Q: What does PBEsol on r²SCAN geometries give for Ti substituted at the Ru position in non-crystalline Ru50Ti50 (mean value over the sites sampled) (remark: not checked against measurements; a learned potential made the glass)?
A: The E_sub with μ_Ti and μ_Ru set to the bulk elements is 0.13 eV.

Task: estimate the r²SCAN result for Ga on Ta's site in amorphous Ta50C25N25 (mean over sites) (remark: not checked against measurements; a learned potential made the glass).
Answer: E_sub with μ_Ga and μ_Ta set to the bulk elements 2.20 eV

Q: What does PBEsol on r²SCAN geometries give for Zn on Ta's site in amorphous Cu50Ta50 (mean over sites) (remark: not checked against measurements; a learned potential made the glass; only 2 sites gave a value)?
A: The E_sub with μ_Zn and μ_Ta set to the bulk elements is 0.26 eV.

Q: What does rev-vdW-DF2 give for H in place of one Al atom 5.5 Å below the Al-terminated γ-TiAl(110) surface (indices of the four-atom cell, H sits at the side of the vacancy, whose formation is included) (remark: this method missed its lab check on pure metals)?
A: The ΔE_sub for H replacing Al, gas-phase ½ H2 and solid Al references is 1.99 eV.

Task: estimate the r²SCAN+rVV10 on rescaled rev-vdW-DF2 geometries result for a single niobium atom substituted into the copper lattice 1.8 Å beneath the (100) face (remark: the same calculation in rev-vdW-DF2 missed its lab check on pure metals).
Answer: substitutional energy of Nb at the Cu site (μ_Nb and μ_Cu from the pure solids) 1.16 eV and segregation energy relative to the equivalent site 5.4 Å below the surface (negative if this site is favored) -0.08 eV

Task: estimate the r²SCAN+rVV10 on rescaled rev-vdW-DF2 geometries result for a single iridium atom substituted into the titanium lattice 2.2 Å beneath the (0001) face (remark: the same calculation in rev-vdW-DF2 missed its lab check on pure metals; magnetic, but relaxed without spin).
Answer: substitutional energy of Ir at the Ti site (μ_Ir and μ_Ti from the pure solids) -1.52 eV and segregation energy relative to the equivalent site 4.5 Å below the surface (negative if this site is favored) 0.03 eV

Task: estimate the BEEF-vdW on rescaled rev-vdW-DF2 geometries result for one Sc-for-Si substitution 1.9 Å deep in TaSi2(10-12) with Si termination (remark: the same calculation in rev-vdW-DF2 missed its lab check on pure metals).
Answer: substitutional energy of Sc at the Si site (μ_Sc and μ_Si from the pure solids) 1.70 eV and segregation energy relative to the equivalent site 4.2 Å below the surface (negative if this site is favored) 0.33 eV

Task: estimate the RPBE on r²SCAN geometries result for Pt substituted at the W position in non-crystalline Ru46W28N26 (mean value over the sites sampled) (remark: not checked against measurements; a learned potential made the glass; only 2 sites gave a value).
Answer: E_sub with μ_Pt and μ_W set to the bulk elements 1.25 eV

Q: What does rev-vdW-DF2 give for substitutional Sc on the Rh site 3.3 Å below the Si-terminated (011) surface of MnP-type RhSi (cell edges b₀ < a₀ < c₀) (remark: this method missed its lab check on pure metals)?
A: The substitutional energy of Sc at the Rh site (μ_Sc and μ_Rh from the pure solids) is 0.81 eV.

Task: estimate the r²SCAN+rVV10 on rescaled rev-vdW-DF2 geometries result for Mg in place of one Ru atom 4.4 Å below the Ru(10-11) surface (remark: the same calculation in rev-vdW-DF2 missed its lab check on pure metals).
Answer: substitutional energy of Mg at the Ru site (μ_Mg and μ_Ru from the pure solids) 0.65 eV

Q: What does RPBE on r²SCAN geometries give for Be substituted at the Ta position in non-crystalline TaB2 (mean value over the sites sampled) (remark: not checked against measurements; a learned potential made the glass)?
A: The E_sub with μ_Be and μ_Ta set to the bulk elements is 1.78 eV.

Task: estimate the RPBE on rescaled rev-vdW-DF2 geometries result for the S_Ni defect 5.0 Å beneath the Ni/Si-terminated (010) surface of NiSi (cell edges b₀ < a₀ < c₀) (remark: the same calculation in rev-vdW-DF2 missed its lab check on pure metals).
Answer: substitutional incorporation energy of S from H2S gas, with H2 released and the displaced Ni placed in ferromagnetic solid Ni 3.62 eV